Simulation summary

compound, space group, system, method, remark, result, experiment
BiAlO3, "R-3, rhombohedral", "(11-20) facet, 5.0 Å thick film", SevenNet-0 (machine-learned potential), -, surface formation energy 0.6 J/m², -
HgMgSeTe, "R3m, rhombohedral", "neutral H_i, 28-atom cell, μ_i = μ_i(pure element)", DFT (r2SCAN), doubtful, defect formation enthalpy ΔH_f 1.6 eV, -
ZnTiTe4, "P2/m, monoclinic", "(100) facet, 11.8 Å thick film", DFT-LDA, -, electronic DOS in a window of about ±0.2 eV centered on the Fermi energy 0.529 states/eV per atom, -
SnNiTi2, "Ama2, orthorhombic", -, DFT (PBE), -, lattice constant a 4.551 Å; lattice parameter b 9.950 Å; lattice constant c 5.871 Å; mass density 6.825 g/cm^3; avg. NN distance r_NN 2.605 Å; shortest nearest-neighbor distance 2.519 Å, -
AlB2N3, "Imm2, orthorhombic", "(100) facet, 4.1 Å thick film", HSEsol, -, IP 6.4 eV, -
TiHfO4, "P2/c, monoclinic", "(001) facet, 5.1 Å thick film", DFT (PBE), -, E_vac − E_CBM 3.9 eV, -
MoTiP2, "Imm2, orthorhombic", "(010) facet, 6.6 Å thick film", DFT (PBE), -, surface formation energy 2.2 J/m², -
RhRu3, "P-6m2, hexagonal", "(0001) biaxial strain, ε_∥ = -0.5%", RPBE, -, electronic DOS in a window of about ±0.4 eV centered on the Fermi energy 0.949 states/eV per atom, -
breithauptite (NiSb), "P63/mmc, hexagonal", "neutral v_Ni, Sb-rich limit, 48-atom supercell", DFT (PBE), -, defect formation enthalpy ΔH_f 0.1 eV, -
NbTa5N3, "Cm, monoclinic", -, PET-MAD-S 1.6 (machine-learned potential), -, average volume per atom 13 Å3/atom, -
Li2GeTeO6, "R3, rhombohedral", "neutral v_Ge, 40-atom cell, μ_i = μ_i(pure element)", DFT (r2SCAN), doubtful: it includes the strain energy of another functional's geometry, defect formation enthalpy ΔH_f 11.6 eV, -
ReW2, -, "(001) thin film, around 13 Å thick, {110} surface in the parent cubic setting", DFT-LDA, -, lattice constant a 3.108 Å; lattice parameter b 4.413 Å; avg. NN distance r_NN 2.638 Å; thickness between the outermost atoms 10.81 Å, -
GeSi3, "P3m1, trigonal", "(11-20) facet, H-capped slab of thickness 7.7 Å", DFT-LDA, -, IP 4.9 eV, -
Nb2HfCN2, "Imm2, orthorhombic", -, PET-OMat-S (machine-learned potential), -, bulk modulus B_0 270 GPa, -
NaCl-type LiI, -, "(110) facet, 4.2 Å thick film", LAK, -, IP 6.2 eV, LiI (Fm-3m): ionisation energy = 7.3 eV (photoemission threshold)
TaZrC2, "P4/mmm, tetragonal", -, DFT (PBE), -, lattice constant a 3.245 Å; lattice constant c 4.562 Å, -